{"compound": "BeGeAs₂ (11-20) surface", "space_group": "P3m1, No. 156", "system": "9.5 Å thick film", "method": "PBE", "electron affinity χ [eV]": 4.6}
{"compound": "TaReS₄", "space_group": "Pm, No. 6", "system": "two-dimensional structure, number of layers: 3", "method": "PET-OMat-S+D3(BJ) (machine-learned potential)", "cleavage energy [J m⁻²]": 0.5}
{"compound": "Th2S3-type titanium(III) oxide (001) surface", "space_group": "Pnma, No. 62", "system": "12.3 Å thick film", "method": "PBEsol", "work function Φ [eV]": 3.5, "experiment": "Ti2O3 (R-3c): work function 3.9 eV (single crystal, (10-12) face, UHV cleaved)"}
{"compound": "MgZnO₂ (11-20) surface", "space_group": "R-3m, No. 166", "system": "4.5 Å thick film", "method": "MACE-MPA-0 (machine-learned potential)", "E_surf [J m⁻²]": 1.8}
{"compound": "PdNiSi2", "space_group": "Pmc21", "system": "(010) surface, 11.7 Å film", "method": "PBE", "density of states within about 0.2 eV of the Fermi energy [states/eV per atom]": 0.457}
{"compound": "PtPdSi₂", "space_group": "P2₁/m, No. 11", "system": "neutral Siᵢ, 32-atom simulation cell, with respect to the elemental phases", "method": "PET-OMat-S (machine-learned potential)", "formation enthalpy [eV]": 3.8}
{"compound": "palladium (Pd)", "system": "(111)-oriented slab, ~9 Å thick, outermost Pd replaced by Ag", "method": "PBE", "density of states within about 0.2 eV of the Fermi energy [states/eV per atom]": 0.745}
{"compound": "AgCuIn₂Te₄", "space_group": "I-4, No. 82", "system": "Ge_In (site 1 of 2), 1 out of 8", "method": "PBE", "substitution energy E_sub [eV]": 1.0}
{"compound": "monoclinic cobalt monogermanide (100) surface", "system": "17.4 Å thick film", "method": "optB86b-vdW", "density of states within about 0.2 eV of the Fermi energy [states/eV per atom]": 0.695}
{"compound": "WMoS₄", "space_group": "P-6m2, No. 187", "system": "Cl_S (next to 3 W), 1 out of 16", "method": "PBE", "remark": "doubtful: it includes the strain energy of another functional's geometry", "substitution energy E_sub [eV]": 1.6}
{"compound": "HgTeWO₆", "space_group": "P-42₁m, No. 113", "method": "PET-OMAD-S (machine-learned potential)", "cell volume per atom [Å^3/atom]": 14}
{"compound": "Bi4Sb4Se6Te5S", "space_group": "Pm", "method": "PBEsol+D3", "remark": "doubtful", "harmonic mean of the directional hole effective masses [mₑ]": 0.154}
{"compound": "LaAc3", "system": "(111) film, about 9 Å thick, with Ag for the outermost Ac", "method": "PBEsol", "work function Φ [eV]": 3.1}
{"compound": "Mg₂GeSiN₄", "space_group": "P2₁, No. 4", "method": "r²SCAN", "length of lattice vector a [angstrom]": 5.387, "b-axis lattice constant [angstrom]": 5.067, "lattice constant c [angstrom]": 6.535}
{"compound": "ZrTiNO", "space_group": "R3m, No. 160", "system": "neutral Ti_Zr, supercell of 28 atoms", "method": "PBEsol", "density of states within about 0.4 eV of the Fermi energy [states/eV per atom]": 0.414}
{"compound": "gamma-TiCu", "space_group": "P4/nmm", "system": "(110) surface, 6.6 Å film", "method": "MACE-MPA-0 (machine-learned potential)", "E_surf [J m⁻²]": 1.7}